Calculated properties

| Formula | Space group | Case | Theory | Theoretical width of the largest electronic gap close to E_F [eV] | Theoretical HOMO-LUMO gap [eV] |
|---|---|---|---|---|---|
| scandium aluminate | R3c | Al-site Zr (Zr_Al), dopant: Zr, 12.5% | GGA-PBE | 4.108 | 0.134 |